Na2SrSeS (No. 156) ((3,3) superlattice) was studied in DFT-HSE06, where its volume per atom equals 26.2 Å^3/atom.
Sr2Ni2Cu2SiGe (No. 156) ((2,2) superlattice) was studied in PET-OMat-S (machine-learned potential), where its volume per atom equals 19.6 Å^3/atom.
Within DFT-PBEsol, Ni4Au (Immm) is found to have a net magnetic moment μ of 0.45 μB per atom.
Sc2SeSF2 (No. 11) ((2,2) superlattice) was studied in DFT-r2SCAN, where its ΔE_f equals -2.94 eV per atom.